Simulation summary

| Compound | Symmetry | Case | Functional | Remark | Result | expt. |
|---|---|---|---|---|---|---|
| Si24H56BiI9N4 | P-1 | - | PBEsol | doubtful | volume 19 Å³/atom | - |
| Ta₂Ir₂Al | P4/mbm, #127 | - | r2SCAN+rVV10 | - | density of states within about 0.2 eV of the Fermi level 0.470 states/eV per atom | - |
| C10H16N2O2 | P-1 | at 1 GPa | GW (G0W0@PBEsol) | - | theoretical smallest direct gap 5.171 eV | - |
| GeSi₂ | P3̄m1, #164 | +2.4% biaxial strain in the (0001) plane, other dimensions held | GFN1-xTB (tight binding) | - | energy relative to the unstrained cell 14.21 meV/atom; mean in-plane stress, positive in tension 3.862 GPa | - |
| CsNbS₂ | P6̄m2, #187 | - | HSE06 | - | bulk modulus 75 GPa | - |
| BiSnPS₆ | R3, #146 | - | r2SCAN | - | formation energy -0.2 eV/atom | - |
| Ti₇Cr₆ | R3̄m, #166 | - | PBEsol | - | formation energy 0.0 eV/atom | - |
| C10H10I2CdN6O2 | P-1 | - | HSE06+D3(BJ) | - | theoretical band gap 2.7 eV | - |
| Sb4TeSe3Cl4 | P3m1 | -2.4% biaxial strain in the (0001) plane | HSE06+D3 | - | theoretical smallest direct gap 1.722 eV; hole mass (harmonic mean over directions) 0.995 m_e; energy relative to the unstrained cell 5.568 meV/atom; mean in-plane stress, positive in tension -1.258 GPa | - |
| BaAg2Pd | Cmcm | - | GAM | doubtful: it includes the strain energy of another functional's geometry | formation energy -0.1 eV/atom | - |
| RbCrSe₂ | R3̄m, #166 | - | OFR2 | - | electron effective mass 0.41 m_e | - |
| Ca₂Co₃Zn | R3̄m, #166 | on the lattice of Ca2Rh3Zn | PBEsol | - | mean distance to the nearest neighbour 2.731 Å; mean distance from the Co site to its 12 nearest neighbours 2.867 Å | - |
| CaRhFeP₂ | I4̄m2, #119 | - | TM | - | volume 15 Å³/atom | - |
| SnSi5N8 | I-4 | - | PET-OMAD-S (machine-learned potential) | - | elastic constant C44 152.6 GPa; Poisson's ratio (Hill average) 0.297; Vickers hardness (empirical estimate) 16.39 GPa; longitudinal speed of sound in a polycrystal 9.451 km/s; transverse speed of sound in a polycrystal 5.080 km/s; elastic Debye temperature 772.0 K | - |
| Ba4HgPb2 | R-3m | - | r2SCAN | - | density 6.336 g/cm³; mean distance to the nearest neighbour 3.643 Å; lattice constant a 5.999 Å; lattice constant c 29.38 Å; mean distance from the Ba site to its first shell of neighbours 3.666 Å | - |
| Sr3CuRuO6 | C2/c | - | SOGGA | - | magnetic moment 0.2 μB/atom | - |
| Ni₅Ag₄ | I4/mmm, #139 | - | EAM (force field) | - | bulk modulus 119 GPa | - |
| La₂NiGa₁₀ | I4/mmm, #139 | +2% biaxial strain in the (100) plane | r2SCAN | - | lattice constant c 26.60 Å; density 6.850 g/cm³; mean distance to the nearest neighbour 2.620 Å; shortest distance from Ni to its first shell of neighbours 2.487 Å; longest distance from Ni to its first shell of neighbours 2.548 Å; strain normal to the (100) plane -1.877 % | unstrained La2NiGa10 (Ce2NiGa10 type, I4/mmm): a = 4.292, c = 26.41 Å |
| LaAgBiF | P4/nmm, #129 | - | PET-MAD-S 1.6 (machine-learned potential) | - | elastic constant C44 35.90 GPa; Poisson's ratio (Hill average) 0.324; longitudinal speed of sound in a polycrystal 3.461 km/s; transverse speed of sound in a polycrystal 1.768 km/s; elastic Debye temperature 209.9 K | - |
| HfZrTi2Se8 | - | sheet, +0.5% uniaxial strain in its plane, at right angles to a shortest lattice vector | LDA | - | work function 5.6 eV | - |
| W₂AuAl | I4/mmm, #139 | - | LDA | - | formation energy 0.1 eV/atom | - |
| Ag8Ni | I4/mmm | +1.5% biaxial strain in the (001) plane | PBEsol | - | density of states within about 0.2 eV of the Fermi level 0.333 states/eV per atom; energy relative to the unstrained cell 1.678 meV/atom; mean in-plane stress, positive in tension 1.206 GPa | - |
| ScAlN₂ | C2/m, #12 | on the lattice of GaAlN2 | r2SCAN | - | hole mass (harmonic mean over directions) 0.431 m_e | - |
| WCuAl | Imma, #74 | - | MACE-MPA-0 (machine-learned potential) | - | shear modulus (Hill average) 94.00 GPa; Young's modulus (Hill average) 246.3 GPa; Poisson's ratio (Hill average) 0.310; longitudinal speed of sound in a polycrystal 5.525 km/s; transverse speed of sound in a polycrystal 2.898 km/s; elastic Debye temperature 404.6 K | - |
| Ti₃Co₂Al₃ | P6̄2m, #189 | - | PBEsol | - | volume 14 Å³/atom | - |
| LaYMnRh₂ | Imm2, #44 | - | optPBE-vdW | - | magnetic moment 0.7 μB/atom | - |
| NaAuS₂ | Cmcm, #63 | - | PBEsol | - | formation energy -0.5 eV/atom | - |
| Ti₄CoRh | P4/mmm, #123 | - | MACE-MPA-0 (machine-learned potential) | - | lowest optical phonon at the zone centre (negative if imaginary) 94.45 cm⁻¹ | - |
| Ta₄Au | Fmmm, #69 | - | EAM (force field) | doubtful: it relaxed to a cell whose proportions differ from the given one's by over 8% | volume 18 Å³/atom | - |
| V₄RhPt | F4̄3m, #216 | - | PBEsol | - | volume 13 Å³/atom | - |
| MgZnGa₂Al₂O₈ | Imm2, #44 | -0.5% biaxial strain in the (001) plane | HSE06 | - | onset of strong absorption (10 per μm) 6.343 eV; reflectance at 589 nm 7.181 %; refractive index at 589 nm 1.732; extinction coefficient at 589 nm 0.000; refractive index at 193 nm 1.957; extinction coefficient at 193 nm 0.163 | - |
| cobalt monoboride | I4₁/amd, #141 | +1% biaxial strain in the (001) plane | PBEsol | - | energy relative to the unstrained cell 2.419 meV/atom; mean in-plane stress, positive in tension 4.944 GPa | - |